DFT results

| crystal | system | functional | mean electron effective mass [m_e] |
|---|---|---|---|
| pyrochlore Pb2Nb2O7 | -2.4% (001) biaxial strain | PBEsol | 0.88 |